First-principles data

| Compound | Case | Method | Remark | Result |
|---|---|---|---|---|
| interfacial Al in the Mo(110)/N-TaN(0001) coincidence interface (N-terminated TaN, WC structure type) | one solute atom per 1.05 nm², matched at 15:14 surface cells, rotated by 0.4°, TaN strained by 1.4% and -0.7% | PBEsol | the same calculation in r2SCAN missed its lab check; an idealized interface, with no sites tried inside the TaN; the fracture surfaces are metastable | Rice-Wang change in the work of separation per solute atom (negative if embrittling) (solute on the TaN fracture surface) -1.35 eV |
| Mo at the Cu(111)/3C-SiC(111) coincidence interface with Si-terminated SiC | one solute atom per 0.72 nm², matched at 13:9 surface cells, rotated by 13.9°, SiC strained by -1.4% and -1.4% | r2SCAN | this method missed its lab check; an idealized interface, with no sites tried inside the SiC; the conductor would break within itself first | Rice-Wang change in the work of separation per solute atom (negative if embrittling) (solute on the Cu fracture surface) 1.10 eV; change in the work of separation per area (solute on the Cu fracture surface) 0.24 J/m² |
| Ti substituting for Ni at the (111)[1-10] Σ3 symmetric tilt grain boundary in fluorite-type NiSi2 | one solute atom per 0.88 nm² | RPBE | not checked against measurements; a lower, rearranged form isn't counted | Rice-Wang change in the work of separation per solute atom (negative if embrittling) (solute at its most stable site on either fracture surface) 0.88 eV |
| Mn_Ti substitutional defect at the (101) twin boundary in C54-type TiSi2 | one solute atom per 0.80 nm², with a the shortest axis and c the longest | PBEsol | not checked against measurements | Rice-Wang change in the work of separation per solute atom (negative if embrittling) (solute at its most stable site on either fracture surface) -0.64 eV |
| yttrium impurity at the CSL Σ9 (221)[1-10] symmetric tilt boundary in fcc copper | one solute atom per 0.77 nm² | RPBE | only its sign in r2SCAN was checked against measurements | Rice-Wang change in the work of separation per solute atom (negative if embrittling) (solute at its most stable site on either fracture surface) -0.21 eV |
| Co substituting for Al at the Σ3 (111)[1-10] symmetric tilt grain boundary in IrAl with the CsCl structure | one solute atom per 0.62 nm² | RPBE | not checked against measurements; the fracture surfaces are metastable | Rice-Wang change in the work of separation per solute atom (negative if embrittling) (solute left where the cleavage finds it) 0.36 eV |
| Ge solute at the (11-24)[1-100] symmetrical tilt grain boundary in hcp Ru | one solute atom per 0.65 nm² | RPBE | only its sign in r2SCAN was checked against measurements | Rice-Wang change in the work of separation per solute atom (negative if embrittling) (solute at its most stable site on either fracture surface) -1.57 eV |
| substitutional Ru on the Sc sublattice at the Σ3 (112)/[1-10] STGB in L1_2 Al3Sc | one solute atom per 1.64 nm² | r2SCAN | not checked against measurements; the host has moments that may be an artifact; the cut leaves faces that lie above the crystal's plain ones | Rice-Wang change in the work of separation per solute atom (negative if embrittling) (solute at its most stable site on either fracture surface) -0.55 eV; change in the work of separation per area (solute at its most stable site on either fracture surface) -0.05 J/m²; free-surface segregation energy from a substitutional site in bulk Al3Sc (negative if bound) (solute at its most stable site on either fracture surface) -2.02 eV |
| Co substitutional for Si at the C11b MoSi2 (211) twin boundary | one solute atom per 0.85 nm² | PBEsol | not checked against measurements | Rice-Wang change in the work of separation per solute atom (negative if embrittling) (solute at its most stable site on either fracture surface) 1.21 eV |
| Ti at the Ta-terminated Cu(111)/B1-TaN(111) coincidence interface | one solute atom per 0.72 nm², matched at 13:9 surface cells, rotated by 13.9°, TaN strained by -2.3% and -2.3% | RPBE | the same calculation in r2SCAN missed its lab check; an idealized interface, with no sites tried inside the TaN; the partner has distorted; the conductor would break within itself first | Rice-Wang change in the work of separation per solute atom (negative if embrittling) (solute on the TaN fracture surface) 0.45 eV |
| B interstitial at the coincidence-site-lattice interface between IrAl(110) and O-terminated α-SiO2(0001) (quartz) | one solute atom per 1.27 nm², matched at 10:6 surface cells, rotated by 0°, SiO2 strained by 1.4% and -0.6% | r2SCAN | this method missed its lab check; an idealized interface, with no sites tried inside the SiO2; the partner has distorted; the host has moments that may be an artifact; the conductor would break within itself first; the fracture surfaces are metastable; the bare oxygen-rich face may have a lower form | Rice-Wang change in the work of separation per solute atom (negative if embrittling) (solute on the IrAl fracture surface) 0.64 eV; change in the work of separation per area (solute on the IrAl fracture surface) 0.08 J/m² |
| Zn at the Σ9 (114)[1-10] symmetric tilt grain boundary in fcc Ir | one solute atom per 1.25 nm² | PBEsol | only its sign in r2SCAN was checked against measurements; the parted cell's thin grains changed as it relaxed | Rice-Wang change in the work of separation per solute atom (negative if embrittling) (solute at its most stable site on either fracture surface) -0.90 eV |
| nickel impurity at the CSL Σ3 (112)[1-10] symmetric tilt boundary in face-centred cubic rhodium | one solute atom per 0.71 nm² | PBEsol | only its sign in r2SCAN was checked against measurements | Rice-Wang change in the work of separation per solute atom (negative if embrittling) (solute at its most stable site on either fracture surface) -0.14 eV |
| Ar at the Σ3 (110) twist grain boundary in bcc Mo | one solute atom per 0.84 nm² | PBEsol | only its sign in r2SCAN was checked against measurements | Rice-Wang change in the work of separation per solute atom (negative if embrittling) (solute left where the cleavage finds it) -5.81 eV |
| Mn at the coincidence interface of Rh(111) with N-terminated TiN(111) | one solute atom per 1.00 nm², matched at 16:13 surface cells, rotated by 13.9°, TiN strained by -0.4% and -0.4% | RPBE | the same calculation in r2SCAN missed its lab check; an idealized interface, with no sites tried inside the TiN | Rice-Wang change in the work of separation per solute atom (negative if embrittling) (solute on the TiN fracture surface) 0.20 eV |
| interstitial fluorine at the coincidence interface of B20-structure CoSi(001) and Ti(0001) | one solute atom per 1.15 nm², matched at 6:15 surface cells, rotated by 0°, Ti strained by 3.4% and -0.5% | PBEsol | the same calculation in r2SCAN missed its lab check; an idealized interface, with no sites tried inside the Ti; the partner has distorted; a lower, rearranged form isn't counted; the interface was relaxed in a higher electronic state; the conductor would break within itself first | Rice-Wang change in the work of separation per solute atom (negative if embrittling) (solute on the CoSi fracture surface) -0.31 eV |
| C54 TiSi2(001)/TaN(0001) (WC type, Ta-terminated) coincidence interface with Al at a substitutional Si site | one solute atom per 1.38 nm², matched at 7:19 surface cells, rotated by 4.2°, TaN strained by -1.2% and -1.8%, with a the shortest axis and c the longest | RPBE | the same calculation in r2SCAN missed its lab check; an idealized interface, with no sites tried inside the TaN; the conductor would break within itself first | Rice-Wang change in the work of separation per solute atom (negative if embrittling) (solute on the TaN fracture surface) 0.05 eV |
| V at the coincidence-site-lattice interface Ru(0001)/β-Si3N4(0001) | one solute atom per 1.58 nm², matched at 25:3 surface cells, rotated by 30°, Si3N4 strained by 2.6% and 2.6% | RPBE | the same calculation in r2SCAN missed its lab check; an idealized interface, with no sites tried inside the Si3N4; the fracture surfaces are metastable; includes a transfer of charge that parted faces wouldn't have | Rice-Wang change in the work of separation per solute atom (negative if embrittling) (solute on the Si3N4 fracture surface) 0.62 eV |
| Ru impurity at the coincidence-matched Rh(111)/bilayer-graphene heterointerface | one solute atom per 0.81 nm², matched at 13:16 surface cells, rotated by 13.9°, graphene strained by -1.6% and -1.6% | r2SCAN+rVV10 | the same calculation in r2SCAN missed its lab check; an idealized interface, with no sites tried inside the graphene; the host has moments that may be an artifact | Rice-Wang change in the work of separation per solute atom (negative if embrittling) (solute on the graphene fracture surface) 5.50 eV; change in the work of separation per area (solute on the graphene fracture surface) 1.09 J/m² |
| C segregant at the coincidence interface between Cu(111) and β-Si3N4(0001) | one solute atom per 0.50 nm², matched at 9:1 surface cells, rotated by 0°, Si3N4 strained by -0.3% and -0.3% | r2SCAN | this method missed its lab check; an idealized interface, with no sites tried inside the Si3N4; the fracture surfaces are metastable; the conductor would break within itself first; holds only for this coverage, as the guest rebuilds the face; includes a transfer of charge that parted faces wouldn't have | Rice-Wang change in the work of separation per solute atom (negative if embrittling) (solute on the Si3N4 fracture surface) -0.88 eV; change in the work of separation per area (solute on the Si3N4 fracture surface) -0.28 J/m² |
| La at the Cu(111)/TiN(111) coincidence interface with N-terminated TiN | one solute atom per 0.66 nm², matched at 4:3 surface cells, rotated by 30°, TiN strained by -2.4% and -2.4% | RPBE | the same calculation in r2SCAN missed its lab check; an idealized interface, with no sites tried inside the TiN; may depend strongly on the coverage; the two sides sheared, so it depends on the coverage | Rice-Wang change in the work of separation per solute atom (negative if embrittling) (solute on the TiN fracture surface) -3.86 eV |
| P at the coincidence boundary between W (001) and TiN (001) | one solute atom per 0.80 nm², matched at 8:9 surface cells, rotated by 45°, TiN strained by -0.2% and -0.2% | r2SCAN | this method missed its lab check; an idealized interface, with no sites tried inside the TiN | Rice-Wang change in the work of separation per solute atom (negative if embrittling) (solute on the W fracture surface) -1.71 eV; change in the work of separation per area (solute on the W fracture surface) -0.34 J/m² |
| Zn substituting for Si at the (011) twin boundary in MnP-type NiSi | one solute atom per 0.66 nm² | r2SCAN | not checked against measurements | Rice-Wang change in the work of separation per solute atom (negative if embrittling) (solute at its most stable site on either fracture surface) -0.43 eV; change in the work of separation per area (solute at its most stable site on either fracture surface) -0.10 J/m²; free-surface segregation energy from a substitutional site in bulk NiSi (negative if bound) (solute at its most stable site on either fracture surface) -0.34 eV |
| Al-segregated Rh(111)/Ti(0001) coincidence interface | one solute atom per 1.00 nm², matched at 16:13 surface cells, rotated by 13.9°, Ti strained by 1.6% and 1.6% | PBEsol | the same calculation in r2SCAN missed its lab check; an idealized interface, with no sites tried inside the Ti; the conductor would break within itself first | Rice-Wang change in the work of separation per solute atom (negative if embrittling) (solute on the Rh fracture surface) -0.36 eV |